DFT results

An O atom (bonded to 2 Ga and 1 Zn; to 3 Ga and 1 Zn without the defect; 3.03 Å from the defect) at an O vacancy holding one H (charge +1; as H on metal; the missing O was bonded to 2 In and 1 Ga; nearest metals Ga at 1.9 Å, In at 2.0 Å, In at 2.4 Å, Ga at 3.3 Å and Zn at 3.4 Å) in a-InGaZnO<sub>4</sub> cooled at a rate of 3 × 10¹² K/s was studied in DFT (r2SCAN) (remark: such values missed their lab check; a learned potential made the glass), where its C_Q(¹⁷O) equals 3.29 MHz and its quadrupole asymmetry parameter η equals 0.78.